First-principles data

Task: estimate the r²SCAN result for Fe(Zr) in t-ZrO2.
Answer: Fe site-projected magnetic moment inside the PAW augmentation sphere, defect charge -1 4.11 μB and Fe site-projected magnetic moment inside the PAW augmentation sphere, defect charge -2 3.63 μB